{"compound": "SrCa2WN4 (strontium calcium tungsten nitride)", "space_group": "Pmn2_1", "system": "neutral N vacancy (site 1 of 3), supercell of 32 atoms", "method": "r2SCAN meta-GGA", "max. displacement of host atoms [Å]": 0.357}
{"compound": "intermetallic Mg3LaRh8", "space_group": "Cm", "system": "neutral Rh vacancy (site 2 of 4), supercell of 36 atoms", "method": "r2SCAN meta-GGA", "max. displacement of host atoms [Å]": 0.178}
{"compound": "intermetallic PdAu", "space_group": "C2/m", "system": "neutral interstitial O, supercell of 36 atoms", "method": "r2SCAN meta-GGA", "max. displacement of host atoms [Å]": 0.344}
{"compound": "Pd7B3", "space_group": "P63mc", "system": "neutral B interstitial, 40-atom cell", "method": "r2SCAN meta-GGA", "max. displacement of host atoms [Å]": 0.085}
{"compound": "TiHf2NbC4 (titanium hafnium niobium carbide)", "space_group": "P2/m", "system": "neutral interstitial H, supercell of 32 atoms", "method": "r2SCAN meta-GGA", "max. displacement of host atoms [Å]": 0.128}
{"compound": "ordered Ga0.5Al0.5As", "space_group": "P1", "system": "neutral Ga self-interstitial, supercell of 24 atoms", "method": "r2SCAN meta-GGA", "max. displacement of host atoms [Å]": 0.174}
{"compound": "InGa3Al2As6 (indium gallium aluminum arsenide)", "space_group": "P1", "system": "neutral As self-interstitial, supercell of 24 atoms", "method": "r2SCAN meta-GGA", "max. displacement of host atoms [Å]": 0.981}
{"compound": "Cs2MoF6 (cesium molybdenum fluoride)", "space_group": "P-3m1", "system": "neutral interstitial H, supercell of 27 atoms", "method": "r2SCAN meta-GGA", "max. displacement of host atoms [Å]": 0.613}
{"compound": "Li4NpO5", "space_group": "I4/m", "system": "neutral Li interstitial, 30-atom cell", "method": "DFT (PBEsol)", "max. displacement of host atoms [Å]": 1.694}
{"compound": "ordered Hg0.4Zn0.6Se", "space_group": "Cm", "system": "neutral Se self-interstitial, supercell of 30 atoms", "method": "HSE06 hybrid DFT", "max. displacement of host atoms [Å]": 1.237}
{"compound": "intermetallic Cs2Ga3", "space_group": "Fmmm", "system": "neutral interstitial F, supercell of 30 atoms", "method": "r2SCAN meta-GGA", "max. displacement of host atoms [Å]": 0.503}
{"compound": "LaY3As4 (lanthanum yttrium arsenide)", "space_group": "Cmmm", "system": "neutral La self-interstitial, supercell of 32 atoms", "method": "r2SCAN meta-GGA", "max. displacement of host atoms [Å]": 2.458}